First-principles data

Formula	System	Method	Remark	log₁₀(k1/s⁻¹), forward step, per site with θ = 1 for each adsorbed reactant, T = 200 °C	log₁₀(k1/s⁻¹), forward step, per site with θ = 1 for each adsorbed reactant, T = 300 °C	log₁₀(k1/s⁻¹), forward step, per site with θ = 1 for each adsorbed reactant, T = 400 °C	log10 of the reverse rate constant in s⁻¹ at 300 °C, per site at unit coverages
reaction Ru(cymene)(tmm)* + O* → Ru(cyclo[C(C(CH3)2)CHCHC(CH3)CHCH])(tmm)* + OH* on Ru(0001)	cymene: p-cymene, tmm: trimethylenemethane	harmonic transition-state theory on optB88-vdW//rev-vdW-DF2	the same calculation in rev-vdW-DF2 missed its lab check on barriers; only an estimate, as no saddle converged	-1.4	1.1	2.9	-18.6
CCHCHCHCCC* + O* → CCCHCHCCC* + OH* on Mo(110)	-	harmonic transition-state theory on r²SCAN+rVV10//rev-vdW-DF2	the same calculation in rev-vdW-DF2 missed its lab check on barriers; the barrier may be far too high, as the path may not begin at the reactant's lowest pose	-6.2	-2.8	-0.4	1.9